Task: estimate the HISS result for a Si dangling bond (backed by three N) with added O near the interface of SiO2 on Si3N4 (2.0 Å deep in a-Si₃N₄, measured from interface 1) (remark: one site in one model; the site was built around H, so may be tight; a lower structure may be missing; the defect moves or rebonds away from this site; not checked against measurements).
Answer: passivation reaction energy (negative if exothermic) exchanging atoms with O2 molecules (Fermi level at mid-gap of amorphous Si3N4) -4.03 eV and passivation reaction energy (negative if exothermic) from H2O, releasing H2 (Fermi level at mid-gap of amorphous Si3N4) -1.27 eV

Task: estimate the HISS result for a Si dangling bond (backed by two O and one Si) with added O near the interface of SiO2 on Si(110) (1.4 Å deep in a-SiO₂, measured from interface 1) (remark: one site in one model; the site was built around H, so may be tight; a lower structure may be missing; the passivant also bonds to other atoms; not checked against measurements).
Answer: passivation reaction energy (negative if exothermic) exchanging atoms with O2 molecules (Fermi level at mid-gap of Si) -4.92 eV and passivation reaction energy (negative if exothermic) from H2O, releasing H2 (Fermi level at mid-gap of Si) -2.16 eV